Calculated properties

Ta5Mo [P-3m1] by PET-OMat-S (machine-learned potential) → formation energy from the elements 0.0 eV atom⁻¹
Co3RhPt2Al8 [No. 8] by TM (remark: doubtful: it includes the strain energy of another functional's geometry) → formation energy from the elements -0.7 eV atom⁻¹
ScAgSe2 [P-3m1], In substituting for Sc, 1 in 9 by HSE → computed largest energy gap near the Fermi level 1.093 eV, computed energy separation between the highest filled and lowest empty states 1.093 eV
ReCr2O6 [P42/mnm], (100) surface, 9.0 Å film by r²SCAN → surface formation energy 1.7 J m⁻²
Ca2PtAl3 [No. 166] by sX-LDA → density of electronic states g(E) within roughly 0.4 eV on either side of the Fermi level 0.413 states/eV per atom
Nb2GaC MAX phase [No. 194], Ge_Ga, 1 of 8 replaced by HSE → substitution energy E_sub 0.1 eV
MgCdHg2Se4 [P4mm] by LAK → computed E_gap 0.0 eV
BaPdCu5P2 [P4/mmm], neutral P-on-Pd antisite, 36-atom cell, from the pure elements by r²SCAN → formation enthalpy -0.2 eV
Co3Ga2Al [No. 123], Co_Al×, 24-atom cell, chemical potentials of the pure elements by SCAN+rVV10 (remark: doubtful: it includes the strain energy of another functional's geometry) → formation enthalpy 1.4 eV
Co4Hf2SiGe3 [No. 38] by HSE → density of electronic states g(E) within roughly 0.4 eV on either side of the Fermi level 0.316 states/eV per atom, formation energy referenced to the I4/mmm phases of Co2HfSi2 and Co2HfGe2 0.098 meV per atom
SrSn2 [No. 164], Pb_Sn, 1 of 18 replaced by PET-MAD-S 1.6 (machine-learned potential) → substitution energy E_sub 0.2 eV
Ti2Pd2InBi [No. 122] by GGA-PBEsol → Debye temperature from elastic constants 272.5 K
RuCo4In3 [No. 123] by BEEF-vdW → net magnetic moment μ 0.6 Bohr magnetons per atom
Co2Pt2NiAl(0 1 0) surface [No. 12], film thickness 7.4 Å by GGA-PBEsol → surface formation energy 2.4 J m⁻²
BaSrPt8B2 [No. 191], v_Pt× (13-fold site), supercell size: 36 atoms by r²SCAN → density of electronic states g(E) within roughly 0.4 eV on either side of the Fermi level 0.464 states/eV per atom
CoPt2Cu(1 0 0) surface [No. 139], film thickness 3.8 Å by EAM (force field) → surface formation energy 2.6 J m⁻²
Heusler YAu2In(1 1 0) surface, film thickness 4.9 Å by HSE (remark: doubtful) → density of electronic states g(E) within roughly 0.2 eV on either side of the Fermi level 0.525 states/eV per atom
FrRb2Br3 [P-3m1], (10-10) surface, 17.1 Å film by HSE → computed E_gap 3.9 eV
BaLaBi [No. 139] by MACE-MPA-0 (machine-learned potential) → average volume per atom 40 Å3/atom
Ca2MgCu3Sn4 [No. 21], Li_Cu (8-fold site), 1 of 9 replaced by GGA-PBEsol → substitution energy E_sub -0.5 eV
YInI6, v_I× in a sheet, supercell size: 32 atoms by HSE → ionization potential 5.5 eV
HfGeO4 [No. 88], Ru_Hf, Ru doping level: 25% by HSE → computed largest energy gap near the Fermi level 2.228 eV, computed energy separation between the highest filled and lowest empty states 2.228 eV, net magnetic moment of the simulation cell (spin only) 2 Bohr magnetons
Ba2Ag3In6 [No. 157], In_Ba×, supercell size: 33 atoms by GGA-PBEsol → density of electronic states g(E) within roughly 0.4 eV on either side of the Fermi level 0.492 states/eV per atom
HgZn2S3 [Imm2], (100) surface, 3.9 Å film by HSE → ⟨d_NN⟩ 2.297 angstrom, distance between the top and bottom atomic planes of the slab 2.265 angstrom, shortest nearest-neighbor distance 2.258 angstrom